Computed values

1. MgCd4O5, (001) film, about 9 Å thick, with Zn for the outermost Cd: DFT-PBEsol ionization energy 5.7 eV